First-principles data

aqueous [Pb(H3SiO4)(OH)(H2O)2], seesaw, singlet, ligand bound by 1 O, protonated at O ×3; ligand, in any protonation state: silicate by ωB97M-V/SMD//B3LYP-D4 with no outer waters -> Pb–O(ligand) WBI 0.46, Wiberg index for the lead–hydroxide bond 0.50, lowest Pb–H2O bond order (Wiberg) 0.18, maximum lead–water bond order (Wiberg) 0.19
HfO2 (Pca21), Ta on Hf's site next to Y on Hf's site, charge -1, spin 1/2, about C1 symmetry, nucleus: O with 1 Ta at 2.05 Å and 2 Hf at 2.12 to 2.15 Å, 2.05 Å from the atom with the most spin by DD-PBE0 on HSE06 geometries (remark: the electron may be partly the host's own) -> isotropic hyperfine interaction with the oxygen-17 nucleus 3.53 MHz, uniaxial hyperfine constant b of the oxygen-17 nucleus (A∥ = a + 2b) -4.19 MHz, ¹⁷O CQ 2.65 MHz, spin density integrated over the atom's Voronoi cell 0.043 electrons
a-InGaZnO4 (6.9 OH/nm²), band of the Ga-O stretch of OH bonded to Ga (the higher in wavenumber of 2 such; one mode per cell) at the reacting site before the step O-H* + HfCl4 → O-HfCl3* + HCl, cell area 1.2 nm² by r2SCAN+rVV10 (remark: such values missed their lab check in r2SCAN+rVV10; one small patch, and a learned potential made the glass) -> ω_harm 683 cm-1, harmonic frequency with H replaced by D 668 cm-1
gas-phase dissociation RuH(iPr-amd)(CO)2⁺ → Ru(iPr-amd)(CO)2⁺ + H, iPr-amd: N,N'-diisopropylacetamidinato by ωB97M-V//ωB97X-D3(BJ) (remark: not checked against measurements; a ground state's spin is unsure) -> dissociation energy (T = 0 K) 2.69 eV
beta-Si3N4, Ag replacing Si (Ag_{Si}), charge 0, spin 3/2, about Cs symmetry, nucleus: N with 2 Si at 1.71 Å and 1 Ag at 2.05 Å, 3.07 Å from the atom with the most spin by DD-PBE0 on HSE06 geometries -> a_iso(¹⁴N) 15.6 MHz, ¹⁴N dipolar HFCC A_dip (A∥ = A_iso + 2A_dip) 6.28 MHz, ¹⁴N NQCC 2.69 MHz, spin density integrated over the atom's Voronoi cell 0.480 electrons
(111)-oriented aluminum with 14.5 × 10¹⁴ chlorine atoms/cm² added to its bare surface, recoil ejection of AlCl from the surface, kick along the outward normal to the group fragment of 1 Al and 1 Cl as a whole with ligands that it shared with its neighbours, which has 8 Al-Al and 1 Cl-Al bonds to the surface and whose Al lies 5.68 Å below the highest atom, 0.83 nm² cell at 0 K, one trajectory after a recoil of 11.31 eV, the departing fragment being the kicked atoms with any ligands that hung on them, less any that have broken away by r2SCAN molecular dynamics -> height gained by the departing fragment at t = 377.68 fs 6.53 Å, height gained by the departing fragment at t = 420.14 fs 7.04 Å, height gained by the departing fragment at t = 470.41 fs 7.52 Å
layered hexagonal AlN, held flat, with Hf substituted on 6.25% of cation sites and 2.08% of cation sites left vacant for charge compensation, epitaxially strained to the (0001) plane of the wurtzite phase at +1% biaxial strain, single Al44Hf3N48 SQS by PBEsol (remark: not checked against measurements) -> a-axis length 3.179 Å, c-axis lattice parameter 4.423 Å
a-In–Ga–Zn–O with cation ratio In:Ga:Zn = 1:1:2, O atom (neighbours Zn at 1.95 Å (which has 4 O), Zn at 1.99 Å (5 O), Zn at 2.06 Å (5 O), In at 2.16 Å (6 O)), quenched sample no. 6, free of defects, convolved with a 1 eV broadening function, energies calibrated on the observed peak of ZnO by r2SCAN with half a core hole (remark: such values missed their lab check; a learned potential made the glass) -> photon energy at which the O K-edge absorption cross section first reaches 0.25 Mb 531.75 eV, absorption-weighted mean photon energy ⟨E⟩ at the O K edge from 528 to 548 eV 539.12 eV, X-ray absorption peak energy Ep (O K edge, 1st of 4 peaks) 533.8 eV, photon energy of O K-edge absorption peak 2 of 4 537.9 eV, O K-edge XANES peak position (peak 3 of 4) 541.1 eV, energy of the 4th of 4 peaks in the oxygen K-edge X-ray absorption spectrum 542.9 eV
amorphous Ga-Zn oxide (Ga:Zn = 1:5), Zn atom (bonded to 5 O; 3.23 Å from the defect) at interstitial H (charge -1; as a hydroxyl; nearest metals Zn at 2.3 Å, Zn at 2.4 Å, Zn at 2.6 Å, Ga at 2.6 Å and Zn at 2.6 Å) by r2SCAN (remark: not checked against measurements; a learned potential made the glass; metals trap two of the electrons, and in HSE06 such forms are almost never as stable as charge +1; includes a lasting rearrangement of the glass; without the cell's charged background, about 0.2 eV higher per unit of positive charge; with the core hole its sign may differ) -> initial-state chemical shift of the Zn 1s binding energy from its mean in the defect-free film -0.62 eV, Zn 1s binding energy shift in the initial-state approximation, relative to the same atom without the defect 0.05 eV
gaseous AlMe2(SH), name: dimethyl(sulfanyl)aluminium by binary-encounter-Bethe (BEB) theory on G0W0 levels//ωB97X-D3(BJ) (remark: not checked against measurements) -> electron impact energy at maximum σ_ion 64 eV
RuTi (Pm-3m, No. 221), C at a vacancy trap on the Ti sublattice by r2SCAN+rVV10 on rescaled r2SCAN geometries (remark: not checked against measurements) -> log₁₀(N_vac/N_host) for a trapped C fraction of 0.5 at T = 100 °C -8.5, log₁₀(N_vac/N_host) for a trapped C fraction of 0.5 at T = 400 °C -5.1, log₁₀(N_vac/N_host) for a trapped C fraction of 0.5 at T = 800 °C -3.6
interstitial F in amorphous In-Zn oxide (In:Zn = 2:1), mean over sites by HSE06 (relaxed in HSE06) (remark: a learned potential made the glass; not checked against measurements; a lower hop is often missed; one hop doesn't show how mobile it is) -> lowest single-hop migration barrier of F, charge -1 0.98 eV
amorphous In-Ga oxide (In:Ga = 2:1), O atom (neighbours Ga at 1.86 Å (which has 3 O), In at 2.06 Å (5 O), In at 2.11 Å (5 O); 2.39 Å from the defect) at an O vacancy (charge 0; the missing O was bonded to 2 In and 1 Ga; nearest metals Ga at 1.6 Å, In at 1.9 Å, In at 2.6 Å, Ga at 3.1 Å and In at 3.6 Å) by r2SCAN with half a core hole (remark: such values missed their lab check; a learned potential made the glass) -> O K-edge absorption onset shift relative to the same atom without the defect -0.48 eV, change in oxygen K-edge X-ray absorption centroid energy from that of the same atom without the defect -0.30 eV
CuAu-I ordered In0.5Ga0.5As (P-4m2, No. 115), vacancy–Sn complex (V_{As}–Sn_{In}), ordered model with indium and gallium on alternate (001) planes (actual alloy mostly disordered), defect charge 0 by r2SCAN -> In Bader charge (one atom, 2.4 Å from the defect center) 0.55 e, Ga Bader charge (one atom, 3.0 Å from the defect center) 0.44 e, As Bader charge (one atom, 3.2 Å from the defect center) -0.68 e, As Bader charge (one atom, 3.4 Å from the defect center) -0.70 e, As Bader charge (one atom, 3.5 Å from the defect center) -0.71 e, Ga Bader charge (one atom, 3.6 Å from the defect center) 0.60 e
c-In2O3, O–W complex (O_{i}–W_{In}), charge +1, C1 symmetry, atom: the defect's O, with 1 W, 2 In and 4 O as neighbours by r2SCAN -> single-atom spring constant k_max along the stiffest direction with all other atoms clamped 33.5 eV/Å², on-site force constant along the intermediate principal axis (all other atoms fixed) 15.0 eV/Å², smallest eigenvalue of the on-site force-constant matrix with all other atoms held fixed 4.80 eV/Å²
bare anatase TiO2(101), C atom (in C6H14N; bonded to H, N and 2 C; C-N 1.48 Å, C-C 1.53 Å) of the adsorbed product of the step SiH3* → SiH2* + H* (earlier: SiH3(NiPr2) dissociates at its bond to NiPr2), coverage 0.86 per nm² by r2SCAN ΔSCF on r2SCAN+rVV10 geometries (remark: its lab check passed, but had no case like this; the product may have lower forms) -> C 1s core-level binding energy (CLBE, from the surface's pre-adsorption vacuum level, aligned to one measured peak) 290.36 eV
t-phase Hf0.25Zr0.75O2 (P42/nmc) with 6.25% Mg (cation-site basis) and 3.12% compensating O vacancies (O-site basis), no applied stress, one SQS realization with cell contents Zr23Hf7Mg2O62 by HSE06 on r2SCAN+rVV10 geometries (remark: not checked against measurements) -> theoretical band gap Eg (counting any defect levels) 5.73 eV
Ru(10-10) surface carrying 8.7 adsorbed chlorine atoms per nm², with no termination before adsorption, reaction Cl(g) → Cl(surface), 0.92 nm² surface cell by RPBE//r2SCAN+rVV10 (remark: r2SCAN+rVV10 missed its lab check; r2SCAN+rVV10's magnetism here may be an artefact) -> integral reaction energy at this coverage, averaged from zero coverage -3.07 eV
beta-Ga2O3, Zn–Sn complex (Zn_{Ga}–Sn_{Ga}), charge 0, on the Ga site with 6 O at 1.94 to 2.07 Å, atom: Zn with 6 O at 1.99 to 2.27 Å, part of the defect by PBEsol ΔSCF on r2SCAN geometries (remark: such values missed their lab check, which had only other elements) -> Zn 2p XPS chemical shift vs. Zn on the Ga site (q = -1) 0.45 eV
reaction Ir(EtCp)(chd)* → Ir(cyclo[C(CHCH3)CHCHCHCH])(chd)* + H* on Ir(111) precovered with 5.6 NH per nm², 1.61 nm² cell, chd: 1,3-cyclohexadiene by optB88-vdW//rev-vdW-DF2 (remark: the same calculation in rev-vdW-DF2 missed its lab check on clean surfaces' barriers; the barrier may be too high, as the path starts above the reactants' lowest state; counts from the reactant's rearranged layer; the top may be too high, as its layer is in a higher form than the reactant's; the search may have missed a lower arrangement of the layer; it binds differently on the clean surface) -> difference in gas-referenced transition-state energy between the covered and clean surfaces (covered − clean) 1.19 eV
Ni3Si (Pm-3m, No. 221), interstitial Pd atom (Pd_{i}) by PBEsol on r2SCAN geometries (remark: not checked against measurements; it pushes an atom of Ni off its site) -> solution energy of Pd relative to bulk Pd 3.81 eV
5-atom Nb nanocluster on a single-layer 1T-HfS2 nanosheet, lowest-energy structure lying parallel to the surface by r2SCAN+rVV10 -> shortest Nb-Nb bond length in the cluster 2.67 Å, nearest-neighbour distance to surface S 2.33 Å, Bader charge transfer from the cluster to the support (positive when the cluster loses electrons) 3.47 e, cluster net spin magnetic moment from Hirshfeld analysis 0.6 Bohr magnetons, cluster–support adhesion energy, E_adh (gas-phase cluster fixed in the adsorbed geometry as reference, positive for binding) 12.27 eV
B3 AlAs, interstitial H atom (H_{i}), spin state with total moment 0 μB for defect charge +1 and 1 μB for defect charge 0 by DD-r2SCAN (remark: one charge is never the lowest (negative U); one vibration describes it poorly; such barriers missed their lab check, and real ones can be far lower) -> classical hole-capture energy barrier from the crossing of the configuration-coordinate curves, initial charge 0 0.00 eV
single Sr atom on freestanding monolayer 1H-MoTe2 with a V_Mo defect, in its adsorbed configuration by r2SCAN+rVV10 -> Sr Bader charge 1.44 e, minimum Sr–Te distance 3.04 Å